DFT results

crystal	space group	case	theory	result
ordered Cd₀.₅Mg₀.₅Se	No. 156	+2.4% shear strain between [11-20] and [1-100]	r²SCAN	mean nearest-neighbour distance 2.598 angstrom; minimum first-shell coordination distance d_min of Mg 2.574 angstrom; distance from magnesium to the furthest atom in its first coordination sphere 2.597 angstrom
GeSi₂C₂	No. 160	on the lattice of SnSi2C2	r²SCAN+rVV10	mean nearest-neighbour distance 1.927 angstrom; average distance from the Ge site to the atoms in its nearest-neighbour shell 1.986 angstrom
TaTi₃C₂Ge₂	No. 25	+1.6% uniaxial strain along [001], other dimensions held	r²SCAN	mean nearest-neighbour distance 2.323 angstrom; minimum first-shell coordination distance d_min of Ta 2.235 angstrom; distance from tantalum to the furthest atom in its first coordination sphere 2.235 angstrom
Pt₄Ag₃Sn	No. 139	+2.4% biaxial strain in the (110) plane, other dimensions held	r²SCAN	mean nearest-neighbour distance 2.854 angstrom; minimum first-shell coordination distance d_min of Ag 2.837 angstrom; distance from silver to the furthest atom in its first coordination sphere 2.997 angstrom
Cu₂TeSe₆	No. 162	on the lattice of Pd2TeSe6	GGA-PBEsol	mean nearest-neighbour distance 2.575 angstrom; avg. NN distance at the Cu site (6 neighbors) 2.542 angstrom
Pt₄S₃Se₃Te₂	No. 8	+3.6% shear strain between [100] and [010]	r²SCAN+D3(BJ)	mean nearest-neighbour distance 2.488 angstrom; minimum first-shell coordination distance d_min of Te 2.638 angstrom; distance from tellurium to the furthest atom in its first coordination sphere 2.666 angstrom
V2Fe2Co3	R3m	on the lattice of Mn2Fe2Co3	GGA-PBEsol	mean nearest-neighbour distance 2.408 angstrom; avg. NN distance at the V site (12 neighbors) 2.513 angstrom
Nb₂Ti₂BiSb	No. 107	on the lattice of Hf2Ti2BiSb	r²SCAN	mean nearest-neighbour distance 2.852 angstrom; avg. NN distance at the Nb site (5 neighbors) 2.900 angstrom
HfCrRuAl	No. 216	spins up-up-down-down	GGA-PBEsol	mean nearest-neighbour distance 2.696 angstrom
N-niobium pentoxide	-	+2% biaxial strain in the (001) plane, other dimensions held	HSE	mean nearest-neighbour distance 1.858 angstrom; minimum first-shell coordination distance d_min of O 1.740 angstrom
SnSi₈C	No. 160	-2.4% uniaxial strain along [11-20], other dimensions held	r²SCAN	mean nearest-neighbour distance 2.232 angstrom; minimum first-shell coordination distance d_min of Sn 2.472 angstrom; distance from tin to the furthest atom in its first coordination sphere 2.566 angstrom
Pb3Ge5	R3m	on the lattice of Sn3Ge5	r²SCAN	mean nearest-neighbour distance 2.543 angstrom; avg. NN distance at the Pb site (4 neighbors) 2.786 angstrom
SrHg₂InBi	No. 12	+2% biaxial strain in the (010) plane, other dimensions held	r²SCAN	mean nearest-neighbour distance 3.022 angstrom; minimum first-shell coordination distance d_min of Sr 3.386 angstrom; distance from strontium to the furthest atom in its first coordination sphere 3.983 angstrom
PtO2	-	sheet, on the lattice of SnO2	GGA-PBEsol	mean nearest-neighbour distance 2.044 angstrom; out-of-plane distance between the outermost atoms 1.750 angstrom; avg. NN distance at the Pt site (6 neighbors) 2.044 angstrom
V2MoO6	P-31m	on the lattice of Nb2MoO6	r²SCAN	mean nearest-neighbour distance 2.031 angstrom; avg. NN distance at the V site (6 neighbors) 2.031 angstrom
Ta₂O₅ (tantalum pentoxide)	No. 12	+2.4% uniaxial strain along [001], other dimensions held	HSE	mean nearest-neighbour distance 1.875 angstrom; minimum first-shell coordination distance d_min of Ta 1.851 angstrom; distance from tantalum to the furthest atom in its first coordination sphere 2.071 angstrom
ordered ZrS₁.₅Se₀.₅	-	two-dimensional crystal	HSE	mean nearest-neighbour distance 2.579 angstrom; out-of-plane distance between the outermost atoms 3.304 angstrom; lattice parameter along the a axis 3.703 angstrom; lattice parameter b 12.82 angstrom; avg. NN distance at the Zr site (6 neighbors) 2.593 angstrom
Zr₃Ir₂Cu	No. 65	-4.5% uniaxial strain along [001], other dimensions held	r²SCAN	mean nearest-neighbour distance 2.780 angstrom; minimum first-shell coordination distance d_min of Cu 2.769 angstrom; distance from copper to the furthest atom in its first coordination sphere 2.792 angstrom
K₅PdAgO₂	No. 123	+2% uniaxial strain along [001], other dimensions held	HSE	mean nearest-neighbour distance 2.599 angstrom; minimum first-shell coordination distance d_min of O 2.078 angstrom; distance from oxygen to the furthest atom in its first coordination sphere 2.078 angstrom
WPd₈	No. 139	+2.4% shear strain between [100] and [001]	r²SCAN	mean nearest-neighbour distance 2.694 angstrom; minimum first-shell coordination distance d_min of W 2.706 angstrom; distance from tungsten to the furthest atom in its first coordination sphere 2.747 angstrom
La₃Ag₃Sb₄	No. 220	on the lattice of La3Au3Sb4	r²SCAN	mean nearest-neighbour distance 2.930 angstrom; avg. NN distance at the Ag site (8 neighbors) 2.986 angstrom
tetragonal WO3	P4/ncc	-	GGA-PBEsol	mean nearest-neighbour distance 1.837 angstrom; minimum first-shell coordination distance d_min of W 1.772 angstrom; distance from tungsten to the furthest atom in its first coordination sphere 2.142 angstrom
KRbU₂O₆	No. 225	+3% uniaxial strain along [111], other dimensions held	GGA-PBEsol	mean nearest-neighbour distance 2.344 angstrom; minimum first-shell coordination distance d_min of Rb 3.038 angstrom; distance from rubidium to the furthest atom in its first coordination sphere 3.099 angstrom
CrZnO₂	No. 166	on the lattice of MoZnO2	r²SCAN	mean nearest-neighbour distance 2.051 angstrom; avg. NN distance at the Cr site (6 neighbors) 1.936 angstrom